DFT results

compound & theory & remark & thermochemical threshold energy at 0 K [eV] \\
\hline
gas-phase dissociative electron attachment e⁻ + VMe4 → VMe3⁻ + CH3 & ωB97M-V//ωB97X-D3(BJ) & not checked against measurements & 1.05 \\